Calculations on Cs₂N₃Cl (space group P4/mbm) with GGA-PBEsol yield a lowest optical-branch frequency at the BZ center (negative for an imaginary mode) of 37.32 cm⁻¹, an average high-frequency dielectric constant of 2.850, an isotropically averaged refractive index n(λ → ∞) of 1.688 and a birefringence Δn (n_e − n_o) of -0.102. Calculations on RuIr₄Ni₅ (space group P3m1) with PET-OMat-S (machine-learned potential) yield a lowest optical-branch frequency at the BZ center (negative for an imaginary mode) of 34.21 cm⁻¹. Calculations on ordered ScPdCuGa₀.₅Al₀.₂₅In₀.₂₅ (space group I-42m) with PET-OMAD-S (machine-learned potential) yield a lowest optical-branch frequency at the BZ center (negative for an imaginary mode) of 63.82 cm⁻¹. With MACE-MPA-0+D3(BJ) (machine-learned potential), we obtain for HfPt₂S₆ (space group P-31m) a lowest optical-branch frequency at the BZ center (negative for an imaginary mode) of -47.03 cm⁻¹. Calculations on FePd₄Pt₄ (space group C2/m) with PET-OMat-S (machine-learned potential) yield a lowest optical-branch frequency at the BZ center (negative for an imaginary mode) of 70.12 cm⁻¹. Calculations on TiPdS₂ (space group P-6m2) with GGA-PBEsol yield a lowest optical-branch frequency at the BZ center (negative for an imaginary mode) of 89.28 cm⁻¹. With PET-OMat-S (machine-learned potential), we obtain for FeZnPb2O6 (space group R3) a lowest optical-branch frequency at the BZ center (negative for an imaginary mode) of 77.17 cm⁻¹. With PET-MAD-S 1.6 (machine-learned potential), we obtain for ordered LaIr₂Ge₀.₅Sn₁.₅ (space group P-4m2) a lowest optical-branch frequency at the BZ center (negative for an imaginary mode) of 29.88 cm⁻¹. Calculations on C2H6Br5SeTa (space group Cmc21) (at 4 GPa) with rVV10 yield a lowest optical-branch frequency at the BZ center (negative for an imaginary mode) of -37.19 cm⁻¹. With GGA-PBEsol, we obtain for TiTa₄Mn₅ (space group P4/mmm) a lowest optical-branch frequency at the BZ center (negative for an imaginary mode) of 49.26 cm⁻¹. With Stillinger-Weber (force field), we obtain for ordered Cd₀.₇₅Hg₀.₂₅S₀.₅Te₀.₅ (space group Pm) a lowest optical-branch frequency at the BZ center (negative for an imaginary mode) of 44.35 cm⁻¹. With DFT-LDA, we obtain for Fe4PtPdNi2 (space group Cmmm) a lowest optical-branch frequency at the BZ center (negative for an imaginary mode) of 126.8 cm⁻¹. With PET-OMat-S+D3(BJ) (machine-learned potential), we obtain for Al₂TeO₆ (space group P-31m) a lowest optical-branch frequency at the BZ center (negative for an imaginary mode) of 259.8 cm⁻¹. Calculations on ordered KLiSe₀.₅Te₀.₅ (space group P4mm) with SevenNet-0 (machine-learned potential) yield a lowest optical-branch frequency at the BZ center (negative for an imaginary mode) of 70.79 cm⁻¹. Calculations on CdO (space group Fm-3m) (+2.25% uniaxial strain along [001], other dimensions held) with GGA-PBEsol yield a lowest optical-branch frequency at the BZ center (negative for an imaginary mode) of 196.5 cm⁻¹. Calculations on LuZn₄ (space group I4/mmm) with GGA-PBEsol yield a lowest optical-branch frequency at the BZ center (negative for an imaginary mode) of 47.04 cm⁻¹.